* CdMg4Se5 [R3m]: LDA m_h* (harmonic average over directions) 0.401 mₑ
* BaAsO3 [Fm-3m]: HSE (remark: doubtful) m_h* (harmonic average over directions) 0.637 mₑ
* Rb2SnF2Cl4 [C2/m]: r²SCAN (remark: doubtful) m_h* (harmonic average over directions) 1.623 mₑ
* Zn6S2Se3Te [P3m1]: GGA-PBEsol (remark: doubtful: the gap is so narrow that the bands may be inverted) m_h* (harmonic average over directions) 0.274 mₑ